Calculated properties

[DFT-r2SCAN] monoclinic Cu5Sn (space group C2/m, monoclinic): mean distance from the Cu site to its 12 nearest neighbours = 2.647 Å